DFT results

crystal  symmetry  functional  result
InBiPb2S5  Cmc2_1  DFT (PBEsol)  computed band gap 1.17 eV
RuFrF6  R-3  r2SCAN meta-GGA  volume 18.5 Å³/atom